Q: What does r2SCAN+rVV10 give for Pb substituting for In in In2AlP2Sb in I-4m2 (1 in 10) (remark: doubtful: the moment doesn't fit the electron count, so bands are partly filled on this k-mesh)?
A: The calculated maximum bandgap in the neighbourhood of the Fermi energy is 0.341 eV and the calculated gap between the highest occupied and lowest unoccupied levels is 0.000 eV.

Q: What does r2SCAN give for B at the Si position in monoclinic SiGe3O8 in C2 (site fraction 1/4)?
A: The net magnetic moment of the simulation cell (spin only) is 1 μB and the maximum spin magnetic moment on a single atom is 0.236 μB.

Task: estimate the MACE-MPA-0 (machine-learned potential) result for Al5InWO12 in P1.
Answer: transverse elastic wave velocity in the polycrystal 3.825 km s⁻¹ and θD^el 591.6 K

Task: estimate the WC result for trigonal BaGaSn4 in P3m1 (remark: doubtful: it includes the strain energy of another functional's geometry).
Answer: ΔH_mix relative to BaSn5 (P6/mmm) and BaGa5 (P6/mmm) 24.71 meV/atom

Task: estimate the r2SCAN result for Ta3NbN4O4 in Cm.
Answer: a-axis length 13.05 angstrom, lattice parameter b 3.858 angstrom and c 6.731 angstrom

Q: What does PBE+D3(BJ) give for a (010) slab of monoclinic AgCuS2 in P21/c (slab thickness = 9.5 Å)?
A: The calculated energy band gap is 0.00 eV.

Q: What does r2SCAN give for a (110) slab of cubic HgLi3 in Fm-3m (slab thickness = 6.9 Å)?
A: The workfunction is 3.41 eV.

Task: estimate the PBEsol result for the (100) surface of PtPdSi2 in Pmn21 (7.1 Å film).
Answer: surface energy σ 1.68 J/m^2

Q: What does PBE+D3(BJ) give for a sheet of monoclinic LuTaS2Se2 in Pm (2-layer slab)?
A: The cleaving energy is 0.47 J/m^2.

Q: What does PBE+D3 give for a (11-20) slab of trigonal HgCd2S2Se in P3m1 (slab thickness = 4.2 Å)?
A: The CBM depth below vacuum is 3.92 eV.

Task: estimate the PET-OMat-S (machine-learned potential) result for RuPd2Bi3 in R-3c.
Answer: bulk modulus B0 92 GPa

Q: What does PBE give for a sheet of BiSbTe3?
A: The CBM depth below vacuum is 4.48 eV.